Simulation summary

[HSE06 on r2SCAN geometries] a-Ga-Zn-O (cation ratio Ga:Zn = 2:1), Ga atom (bonded to 6 O; 3.88 Å from the defect) at interstitial H (charge -1; as H on metal; nearest metals Zn at 1.7 Å, Zn at 1.8 Å, Zn at 1.9 Å, Ga at 3.1 Å and Ga at 3.5 Å) (remark: such values missed their lab check; a learned potential made the glass; usually not the lowest form at this charge; includes a lasting rearrangement of the glass): ⁷¹Ga quadrupolar coupling constant C_Q = -23.5 MHz
[transition-state theory on ωB97M-V//PBE0-D3(BJ)] gas-phase reaction SiCl3(NHEt) → SiCl3(NH2) + C2H4 (remark: not checked against measurements): log10 k_uni (s⁻¹) in the high-pressure limit at 200 °C = -21.1, log10 k_uni (s⁻¹) in the high-pressure limit at 300 °C = -15.1, log10 k_uni (s⁻¹) in the high-pressure limit at 400 °C = -10.8
[rev-vdW-DF2//r2SCAN+rVV10] hydroxylated m-HfO2(001) (7.6 bridging OH/nm²) after adsorption of 7.6 HF/nm², periodic surface cell, 1.05 nm² in area (remark: a rebuilt layer, which a real surface needn't reach): change in vacuum level on surface modification, aligned to the potential in the slab interior = -0.31 eV
[r2SCAN+rVV10] wz-Ga0.75Sc0.25N with a cation-site Al concentration of 16.7%, relaxed lattice parameters and positions (zero stress), one Ga28Sc12Al8N48 SQS, no configurational averaging: crystal volume per cation-sublattice site = 23.65 Å3, c/a ratio = 1.581, ⟨u⟩ = 0.3851
[r2SCAN meta-GGA] glassy InGaZnO4, Ga atom (bonded to 4 O; to 5 O without the defect; 2.28 Å from the defect) at an O vacancy (charge +2; the missing O was bonded to 2 Ga and 1 Zn; nearest metals Zn at 1.8 Å, Ga at 2.2 Å, Ga at 2.3 Å, Zn at 2.9 Å and Zn at 3.4 Å) (remark: not checked against measurements; a learned potential made the glass; without the cell's charged background, about 0.2 eV higher per unit of positive charge; with the core hole its sign may differ): Ga 1s XPS binding energy shift (initial-state approximation) referenced to the mean of all Ga sites in the defect-free film = 0.04 eV, Ga 1s binding energy shift in the initial-state approximation, relative to the same atom without the defect = -0.09 eV
[r2SCAN meta-GGA] C54 TiSi2, Mn dopant on a Ti site complexed with a vacant Ti site (Mn(Ti)–Va(Ti)), in the lowest-lying minimum on its diffusion path (remark: a rival form or path lies close; not checked against measurements): lowest principal value of the force dipole tensor (positive when it dilates the crystal) = -13.1 eV, intermediate eigenvalue of the elastic dipole tensor (positive for lattice expansion) = -9.5 eV, largest eigenvalue of the defect force-dipole tensor (positive when the defect expands the lattice) = -6.1 eV
[B2GP-PLYP-D3(BJ)//ωB97X-D3(BJ)] electron-induced dipolar dissociation of gaseous CFBr2I into F⁻ and CBr2I⁺ (remark: not checked against measurements): reaction threshold energy from thermochemistry at 0 K = 8.50 eV
[PBEsol on r2SCAN+rVV10 geometries] a (001) superlattice of anatase TiO2 and SiO2, 2 and 2 cation planes in turn, stress-free, space group P21/m, the ideal anatase cell's axes a ≤ b (remark: this method missed its lab check): aa component of the electronic dielectric tensor = 5.09, bb component of the electronic dielectric tensor = 4.91, electronic (ion-clamped) permittivity along c = 4.74
[rev-vdW-DF2] atomic C adsorbed on Al/Sc-terminated Al3Sc(111) precovered with 13.8 Al per nm², 1.16 nm² cell (remark: this method missed its lab check on clean surfaces): E_f (vs. CH4(g), H2(g)) = 1.32 eV
[GGA-PBEsol] Lu/Nb co-substituted Pca2₁ ZrO2 (Lu on 6.25% of cation sites, Nb on 6.25% of cation sites), relaxed lattice parameters and positions (zero stress), one Zr28Lu2Nb2O64 SQS, no configurational averaging (remark: not checked against measurements): lattice constant a = 5.257 Å, b = 5.051 Å, c-axis length = 5.073 Å
[rev-vdW-DF2] dissociation of adsorbed RhCl(PF3) into adsorbed Rh(PF3) and Cl on Rh(211) (remark: this method missed its lab check): activation energy (Ea) relative to the adsorbed reactant state = 0.01 eV
[transition-state theory on r2SCAN+rVV10] a-SiO2 with an OH site density of 4.1 sites/nm², reaction O-[C6H15Si]* + HfCl4 → O-HfCl3* + [C6H15Si]Cl at a full inhibitor layer of butyl(dimethylamino)dimethylsilane (bound by SiMe2(nBu)(NMe2) + H* → SiC6H15* + C2H7N; 2.1 per nm²), cell footprint 1.45 nm², gas pressure set to 10 Pa (remark: not checked against measurements; one patch of a glass that a learned potential made; the slab has a lower form; with estimated vibrations): base-10 logarithm of the per-site net rate in s⁻¹ at 150 °C, assuming no competing reactions = -15.3, base-10 logarithm of the per-site net rate in s⁻¹ at 250 °C, assuming no competing reactions = -12.5, base-10 logarithm of the per-site net rate in s⁻¹ at 350 °C, assuming no competing reactions = -10.5